Calculated properties

crystal; space group; system; method; surface energy γ [J/m^2]
orthorhombic In2PSb; Ima2, No. 46; (010) surface, slab thickness = 11.0 Å; r²SCAN; 0.46
SrY2Te4; Cmcm; (010) surface, 14.2 Å film; GGA-PBEsol; 0.98